## Ga3Al2P5 (space group R3m), on the lattice of Ga3Al2As5
PBE results
calculated minimum direct band gap: 0.956 eV

## ordered GaTe$_{0.5}$Se$_{0.25}$S$_{0.25}$ (space group Cm)
LDA results
calculated minimum direct band gap: 0.430 eV